First-principles data

Crystal	Case	Theory	Remark	Nearest surface Si distance from adsorbate H [Å]
adsorbed H atom on the Si-terminated (112) surface of tetragonal MoSi2 carrying 4.0 preadsorbed PF3 per nm²	1.24 nm² cell	rev-vdW-DF2	the surface itself rearranges; the layer rearranges into a lower form than its reference; an adsorbed state may be short-lived; the layer has a lower arrangement that the search missed; the search may have missed a lower arrangement of the layer	1.51
H adatom on the Ru(0001) surface with an initial Si areal density of 12.6 nm⁻²	1.59 nm² cell	rev-vdW-DF2	an adsorbed state may be short-lived; the layer has a lower arrangement that the search missed; the search may have missed a lower arrangement of the layer	1.50
atomic H adsorbed on Ni/Si-terminated NiSi(111) precovered with 1.9 Me-amd per nm²	1.54 nm² cell, Me-amd: N,N'-dimethylacetamidinate	rev-vdW-DF2	the search may have missed a lower arrangement of the layer	1.51
atomic H adsorbed on Si-terminated PtSi(011) (axes b < a < c) precovered with 4.4 PF3 per nm²	1.58 nm² cell	rev-vdW-DF2	the surface itself rearranges; the layer rearranges into a lower form than its reference; the layer has a lower arrangement that the search missed; the search may have missed a lower arrangement of the layer	1.50